Calculated properties

According to transition-state theory on r2SCAN+rVV10, the reaction O-H* + MoF6 → O-MoF5* + HF (with that O pulled off the surface in the product's settled form) on hydroxylated wurtzite ZnO(0001), with 5.6 bridging OH per nm² (1.08 nm² cell, gas at 10 Pa) (remark: this method missed its lab check on sticking probabilities; includes a rearrangement of the surface; the polar slab has an unscreened field; the saddle may be that of another motion) has an Arrhenius activation energy E_a with the adsorbed state as initial state, T = 250 °C of 1.02 eV, a log₁₀ of the Arrhenius prefactor for the surface reaction starting from the adsorbed state, in s⁻¹, at 250 °C of 15.7 and a log10 of the forward rate constant from the adsorbed state (s⁻¹) at 250 °C of 5.9.

According to transition-state theory on r2SCAN+rVV10, the reaction HfCl4 → HfCl3* + Cl* (opening one of the surface's Si-O bonds) on dried amorphous SiO2, with strained, exposed Si and 1.4 free OH per nm² (1.45 nm² cell, gas at 10 Pa) (remark: this method missed its lab check on sticking probabilities; a higher saddle may lie on the way; one patch of a glass that a learned potential made; the slab has a lower form) has an Arrhenius activation energy E_a with the adsorbed state as initial state, T = 250 °C of 0.23 eV, a log₁₀ of the Arrhenius prefactor for the surface reaction starting from the adsorbed state, in s⁻¹, at 250 °C of 12.9, a log10 of the forward rate constant from the adsorbed state (s⁻¹) at 250 °C of 10.6, a base-10 logarithm of the reverse rate coefficient in s⁻¹ at 250 °C of -6.6 and a log10 of the reaction probability per surface collision at 250 °C of 0.0.

According to transition-state theory on r2SCAN+rVV10, the reaction Ru(tmm)(CO)3 → Ru(tmm)(CO)2* + CO* (Ru(tmm)(CO)3 = tricarbonyl(trimethylenemethane)ruthenium) at a full inhibitor layer of 1-hexene (bound by BuCHCH2 → C6H11* + ½ H2; 2.7 per nm²) on bare Cu(111) slab (A = 1.48 nm², P = 10 Pa) (remark: not checked against measurements; from a constrained structure, not a true saddle; the inhibitors move aside, over an unknown barrier; the top may be a constrained point on the way into the layer; with estimated vibrations) has an Arrhenius activation energy E_a with the adsorbed state as initial state, T = 250 °C of 0.94 eV, a log₁₀ of the Arrhenius prefactor for the surface reaction starting from the adsorbed state, in s⁻¹, at 250 °C of 12.1, a log10 of the forward rate constant from the adsorbed state (s⁻¹) at 250 °C of 3.0, a base-10 logarithm of the reverse rate coefficient in s⁻¹ at 250 °C of 4.2 and a base-10 logarithm of the per-site forward rate in s⁻¹ at 250 °C, assuming no reverse reaction of -4.2.

According to transition-state theory on HSE06-D3(BJ)//r2SCAN+rVV10, the reaction MoCl5 → MoCl4* + Cl* at a full inhibitor layer of (dimethylamino)dimethyl(3,3,3-trifluoropropyl)silane (bound by SiMe2(C2H4CF3)(NMe2) + H* → SiC5H10F3* + C2H7N; 1.8 per nm²) on amorphous Al2O3 surface bearing 7.2 OH groups per nm² (A = 1.11 nm², P = 10 Pa) (remark: not checked against measurements; an unconfirmed saddle; one patch of a glass that a learned potential made; other bonds change too; the slab has a lower form; with estimated vibrations) has an Arrhenius activation energy E_a with the adsorbed state as initial state, T = 400 °C of 0.97 eV, a log10 of the forward rate constant from the adsorbed state (s⁻¹) at 400 °C of 5.9 and a base-10 logarithm of the per-site forward rate in s⁻¹ at 400 °C, assuming no reverse reaction of -3.0.

At the transition-state theory on r2SCAN+rVV10 level, the reaction Ru(chd)(CO)2* + H2 → Ru(chd)(CO)2(H2) (which leaves the surface) on amorphous Ta2O5 with 4.7 OH/nm² after Ru(chd)(CO)3 → Ru(chd)(CO)2* + CO (A = 1.27 nm², P = 10 Pa) (remark: not checked against measurements; one patch of a glass that a learned potential made; the precursor's own reaction is doubtful; the saddle may be that of another motion; the slab has a lower form) shows an Arrhenius activation energy E_a with the adsorbed state as initial state, T = 250 °C of 0.59 eV, a log₁₀ of the Arrhenius prefactor for the surface reaction starting from the adsorbed state, in s⁻¹, at 250 °C of 12.2, a log10 of the forward rate constant from the adsorbed state (s⁻¹) at 250 °C of 6.6, a base-10 logarithm of the reverse rate coefficient in s⁻¹ at 250 °C of 8.0 and a log10 of the reaction probability per surface collision at 250 °C of -6.1.

According to transition-state theory on optB88-vdW//r2SCAN+rVV10, the reaction Hf(NMe2)4 → HfC8H24N4(H)* (in which the surface's O-H bond parts, with what it took from the surface in brackets; Hf(NMe2)4 = tetrakis(dimethylamido)hafnium) at a full inhibitor layer of isopropanol (bound by iPrOH + OH* → C3H7O* + H2O; 5.0 per nm²) on amorphous HfO2 with 6.7 OH per nm² (1.19 nm² cell, gas at 10 Pa) (remark: not checked against measurements; one patch of a glass that a learned potential made; with estimated vibrations) has an Arrhenius activation energy E_a with the adsorbed state as initial state, T = 250 °C of 2.15 eV, a log10 of the forward rate constant from the adsorbed state (s⁻¹) at 250 °C of -10.8 and a base-10 logarithm of the per-site forward rate in s⁻¹ at 250 °C, assuming no reverse reaction of -17.3.

At the transition-state theory on r2SCAN+rVV10 level, the reaction Ru(EtCp)2 → C14H17Ru* + H* (by C-H scission; Ru(EtCp)2 = bis(ethylcyclopentadienyl)ruthenium) at a full inhibitor layer of butanal (bound by butanal → C4H7O* + ½ H2; 6.1 per nm²), less one molecule per cell, on bare Co(0001) (1.47 nm² cell, gas at 10 Pa) (remark: not checked against measurements; the reference layer relaxed to a lower form; with estimated vibrations) shows an Arrhenius activation energy E_a with the adsorbed state as initial state, T = 250 °C of 1.36 eV and a log10 of the forward rate constant from the adsorbed state (s⁻¹) at 250 °C of 0.0.

At the transition-state theory on rev-vdW-DF2//r2SCAN+rVV10 level, the reaction Ru(PhEt)(Et-chd) → Ru(PhEt)* + Et-chd (with further changes of bonds; Ru(PhEt)(Et-chd) = (1-ethyl-1,4-cyclohexadiene)(ethylbenzene)ruthenium) on TiN(111) with θ(O) = 1 at the next N sites and θ(H) = 1/3 on top of the O (A = 0.93 nm², P = 10 Pa) (remark: this method missed its lab check on sticking probabilities; crowded by its periodic images; from a constrained structure, not a true saddle; with estimated vibrations) shows an Arrhenius activation energy E_a with the adsorbed state as initial state, T = 250 °C of 1.38 eV and a log10 of the forward rate constant from the adsorbed state (s⁻¹) at 250 °C of -2.8.

At the transition-state theory on optB88-vdW//r2SCAN+rVV10 level, the reaction Ru(tmm)(CO)3 → C7H5O3Ru* + H* (by C-H scission; Ru(tmm)(CO)3 = tricarbonyl(trimethylenemethane)ruthenium) at a full inhibitor layer of 1,3-diisopropylimidazol-2-ylidene (bound by IiPr → C9H15N2* + ½ H2; 1.9 per nm²) on bare Ru(0001) slab (A = 1.57 nm², P = 10 Pa) (remark: not checked against measurements; the inhibitors move aside, over an unknown barrier; with estimated vibrations) shows an Arrhenius activation energy E_a with the adsorbed state as initial state, T = 250 °C of 1.25 eV, a log10 of the forward rate constant from the adsorbed state (s⁻¹) at 250 °C of 0.4, a base-10 logarithm of the reverse rate coefficient in s⁻¹ at 250 °C of 6.6 and a log10 of the reaction probability per surface collision at 250 °C of -12.6.

At the transition-state theory on r2SCAN+rVV10 level, the reaction Ru(EtCp)2 → C14H17Ru* + H* (by C-H scission; Ru(EtCp)2 = bis(ethylcyclopentadienyl)ruthenium) on bare Ir(111) slab (A = 1.02 nm², P = 10 Pa) (remark: this method missed its lab check on sticking probabilities; a higher saddle may lie on the way; crowded by its periodic images; the adsorbed molecule has a nearly broken bond; with estimated vibrations) shows an Arrhenius activation energy E_a with the adsorbed state as initial state, T = 250 °C of 0.71 eV, a log₁₀ of the Arrhenius prefactor for the surface reaction starting from the adsorbed state, in s⁻¹, at 250 °C of 13.3 and a log10 of the forward rate constant from the adsorbed state (s⁻¹) at 250 °C of 6.4.

According to transition-state theory on HSE06-D3(BJ)//r2SCAN+rVV10, the reaction O-H* + Ru(EtCp)2 → O-Ru(EtCp)* + EtCpH (Ru(EtCp)2 = bis(ethylcyclopentadienyl)ruthenium) at a full inhibitor layer of 3-hexyne (bound by hexyne + H* → C6H11*; 2.7 per nm²), less one molecule per cell, on amorphous WO3 slab with a surface OH density of 4.1 per nm², modeling the native oxide on tungsten (A = 1.46 nm², P = 10 Pa) (remark: not checked against measurements; from a constrained structure, not a true saddle; one patch of a glass that a learned potential made; with estimated vibrations) has an Arrhenius activation energy E_a with the adsorbed state as initial state, T = 250 °C of 2.12 eV, a log10 of the forward rate constant from the adsorbed state (s⁻¹) at 250 °C of -7.2 and a log10 of the reaction probability per surface collision at 250 °C of -18.3.

According to transition-state theory on rev-vdW-DF2//r2SCAN+rVV10, the reaction Al(iBu)3 → C12H26Al* + H* (by C-H scission; Al(iBu)3 = triisobutylaluminium) at a full inhibitor layer of (dimethylamino)trimethylsilane (bound by SiMe3(NMe2) → SiC5H14N* + ½ H2; 2.0 per nm²) on bare W(110) slab (A = 1.48 nm², P = 10 Pa) (remark: not checked against measurements; the inhibitors move aside, over an unknown barrier; with estimated vibrations) has an Arrhenius activation energy E_a with the adsorbed state as initial state, T = 250 °C of 1.40 eV, a log10 of the forward rate constant from the adsorbed state (s⁻¹) at 250 °C of -1.7, a base-10 logarithm of the reverse rate coefficient in s⁻¹ at 250 °C of 3.2 and a log10 of the reaction probability per surface collision at 250 °C of -15.2.

At the transition-state theory on HSE06-D3(BJ)//r2SCAN+rVV10 level, the reaction Ru(tmm)(CO)3 → Ru(tmm)(CO)2* + CO (Ru(tmm)(CO)3 = tricarbonyl(trimethylenemethane)ruthenium) on GaN(0001), with OH on three in four of the top Ga atoms and H2O on the rest (1.05 nm² cell, gas at 10 Pa) (remark: r2SCAN+rVV10 missed its lab check on sticking probabilities; the polar slab has an unscreened field; the slab has a lower form) shows an Arrhenius activation energy E_a with the adsorbed state as initial state, T = 250 °C of 1.70 eV, a log10 of the forward rate constant from the adsorbed state (s⁻¹) at 250 °C of -3.3, a base-10 logarithm of the reverse rate coefficient in s⁻¹ at 250 °C of 8.1 and a log10 of the reaction probability per surface collision at 250 °C of -16.2.

At the transition-state theory on rev-vdW-DF2//r2SCAN+rVV10 level, the reaction Ru(tmm)(CO)3 → C7H5O3Ru* + H* (by C-H scission; Ru(tmm)(CO)3 = tricarbonyl(trimethylenemethane)ruthenium) on bare NiAl(110) slab (A = 0.92 nm², P = 10 Pa) (remark: this method missed its lab check on sticking probabilities; a higher saddle may lie on the way; the adsorbed molecule has a nearly broken bond; with estimated vibrations) shows an Arrhenius activation energy E_a with the adsorbed state as initial state, T = 250 °C of 0.70 eV and a log10 of the forward rate constant from the adsorbed state (s⁻¹) at 250 °C of 6.7.

According to transition-state theory on optB88-vdW//r2SCAN+rVV10, the reaction ZnEt2 → C4H9Zn* + H* (by C-H scission; ZnEt2 = diethylzinc) at a full inhibitor layer of butanethiol (bound by BuSH → C4H9S* + ½ H2; 5.9 per nm²), less one molecule per cell, on bare Mo(110) slab (A = 1.54 nm², P = 10 Pa) (remark: not checked against measurements; from a constrained structure, not a true saddle; other bonds change too; the top may be a constrained point on the way into the layer; with estimated vibrations) has an Arrhenius activation energy E_a with the adsorbed state as initial state, T = 250 °C of 0.37 eV, a log10 of the forward rate constant from the adsorbed state (s⁻¹) at 250 °C of 8.5, a base-10 logarithm of the reverse rate coefficient in s⁻¹ at 250 °C of 0.0 and a log10 of the reaction probability per surface collision at 250 °C of -4.3.

At the transition-state theory on HSE06-D3(BJ)//r2SCAN+rVV10 level, the reaction MoO2Br* + H2 → MoHO2* + HBr on hydroxylated monoclinic ZrO2(-111), with 4.5 bridging OH per nm², carrying the product of O-H* + MoO2Br2 → O-MoO2Br* + HBr (A = 1.33 nm², P = 10 Pa) (remark: not checked against measurements; the adsorbed and transition states count from slightly different forms of the surface; the reference surface relaxed to a lower form) shows an Arrhenius activation energy E_a with the adsorbed state as initial state, T = 250 °C of 1.55 eV and a log10 of the forward rate constant from the adsorbed state (s⁻¹) at 250 °C of -3.5.